Computed values

formula, symmetry, method, shortest Be–neighbor distance in the first coordination shell [Å], distance from beryllium to the furthest atom in its first coordination sphere [Å]
BeAs2, No. 15, hybrid DFT (HSE06), 2.202, 2.267
Hg2Be3Se3Te2, No. 8, hybrid DFT (HSE06), 2.208, 2.491